First-principles data

According to r2SCAN, MnFe2CoP2 (Pmc2_1) has a μ_0M of 1.07 T and an electron spin polarisation at ε_F of -23 %. At the r²SCAN+rVV10 level, Na4Ce3PaTe8 (R-3m) shows a μ_0M of 0.11 T and an electron spin polarisation at ε_F of 99 %. At the r²SCAN+rVV10 level, C22H22MnN8O6S2 (P-1) shows a μ_0M of 0.092 T. According to r2SCAN, Fe2Ni2Cu (C2/m) has a μ_0M of 1.48 T and an electron spin polarisation at ε_F of -53 %.